DFT results

Ga4CaO7 [C2/c] was studied in r2SCAN, where its E_form equals -2.3 eV atom⁻¹. CuBSeS [Cc] was studied in r2SCANh, where its magnetic moment equals 0.0 Bohr magnetons per atom.